Calculated properties

InGaN2 (R3m), -0.5% uniaxial strain along [0001] | PET-OMAD-S (machine-learned potential) | strain energy per atom 0.266 meV/atom | stress along the uniaxial loading direction (positive for tension) -1.287 GPa
tetragonal lithium indium oxide (I4₁/amd, tetragonal), biaxial ε∥ = +1%, (001) plane | PET-OMAD-S (machine-learned potential) | strain energy per atom 1.574 meV/atom | mean in-plane stress σ∥ (positive = tensile) 2.228 GPa
B2 LuAu (Pm-3m), -1.5% biaxial strain in the (001) plane | PBEsol (remark: doubtful) | strain energy per atom 5.030 meV/atom
HfSiC2 (P-4m2), -1% biaxial strain in the (001) plane | PBE | strain energy per atom 2.582 meV/atom | mean in-plane stress σ∥ (positive = tensile) -2.776 GPa
dhcp silver, -4.5% equibiaxial strain in (0001), other strain components zero | PBEsol (remark: doubtful) | strain energy per atom 74.02 meV/atom
tetragonal MgZnO₂ (P4/mmm, tetragonal), biaxial ε∥ = +0.8%, (110) plane | LDA | strain energy per atom 1.118 meV/atom | mean in-plane stress σ∥ (positive = tensile) 2.332 GPa
zinc-blende ZnS (F4̄3m, cubic), uniaxial ε_[111] = -2.4%, ε⊥ = 0 | PW91 | strain energy per atom 5.018 meV/atom | stress along the uniaxial loading direction (positive for tension) -3.304 GPa
trigonal SrMg₂Sb₂ (P3̄m1, trigonal), biaxial ε∥ = +2%, (0001) plane | PBEsol | strain energy per atom 6.343 meV/atom | mean in-plane stress σ∥ (positive = tensile) 1.673 GPa
alpha-quartz silica, biaxial ε∥ = +1.5%, (0001) plane | PET-MAD-S 1.6 (machine-learned potential) | strain energy per atom 1.572 meV/atom | mean in-plane stress σ∥ (positive = tensile) 1.315 GPa
trigonal Al₃NP₂ (P3m1, trigonal), +1.6% equibiaxial strain in (112̄0), other strain components zero | PBEsol | strain energy per atom 6.383 meV/atom | mean in-plane stress σ∥ (positive = tensile) 3.746 GPa
Li2O (Fm-3m), -3% biaxial strain in the (001) plane, other dimensions held | PBE+D3 | strain energy per atom 10.74 meV/atom | mean in-plane stress σ∥ (positive = tensile) -7.660 GPa
Sn2GeSi (P-4m2), +1.2% biaxial strain in the (001) plane | LDA | strain energy per atom 2.520 meV/atom | mean in-plane stress σ∥ (positive = tensile) 1.246 GPa
α-germanium, +1.5% equibiaxial strain in (001), other strain components zero | PBE | strain energy per atom 4.578 meV/atom | mean in-plane stress σ∥ (positive = tensile) 1.939 GPa
Al2PAs (P3m1), +3.6% biaxial strain in the (0001) plane, other dimensions held | GFN1-xTB (tight binding) | strain energy per atom 26.07 meV/atom | mean in-plane stress σ∥ (positive = tensile) 4.905 GPa
NaCl-type sodium bromide, +1% [001] uniaxial strain | WC | strain energy per atom 0.305 meV/atom | stress along the uniaxial loading direction (positive for tension) 0.387 GPa
cubic potassium tantalate, biaxial ε∥ = -2.4%, (001) plane | CHGNet 0.3.0 (machine-learned potential) | strain energy per atom 22.16 meV/atom | mean in-plane stress σ∥ (positive = tensile) -11.67 GPa
B2 MgAg, biaxial ε∥ = +1.6%, (110) plane | optB88-vdW (remark: doubtful) | strain energy per atom 4.073 meV/atom
hcp Mg (P63/mmc), +1.5% biaxial strain in the (0001) plane | r²SCAN (remark: doubtful) | strain energy per atom 3.244 meV/atom
rhombohedral InAlO₃ (R3m, rhombohedral), biaxial ε∥ = -0.5%, (0001) plane | PBEsol | strain energy per atom 0.719 meV/atom | mean in-plane stress σ∥ (positive = tensile) -1.792 GPa
Heusler LiPd2Ge (Fm-3m), -3% uniaxial strain along [001] | PET-MAD-S 1.6 (machine-learned potential) | strain energy per atom -0.121 meV/atom | stress along the uniaxial loading direction (positive for tension) -0.075 GPa
fcc iridium (Fm3̄m, cubic), biaxial ε∥ = +3%, (001) plane | PET-MAD-S 1.6 (machine-learned potential) | strain energy per atom 39.69 meV/atom | mean in-plane stress σ∥ (positive = tensile) 14.57 GPa
rhombohedral NaNCO (R3m, rhombohedral), biaxial ε∥ = -2%, (112̄0) plane | PET-OMat-S (machine-learned potential) | strain energy per atom 2.523 meV/atom | mean in-plane stress σ∥ (positive = tensile) -1.425 GPa
3C-silicon carbide (F4̄3m, cubic), uniaxial ε_[111] = +4.5%, ε⊥ = 0 | r²SCAN | strain energy per atom 34.56 meV/atom | stress along the uniaxial loading direction (positive for tension) 22.75 GPa
LiF (Fm-3m), +2% biaxial strain in the (111) plane, other dimensions held | WC | strain energy per atom 2.935 meV/atom | mean in-plane stress σ∥ (positive = tensile) 3.346 GPa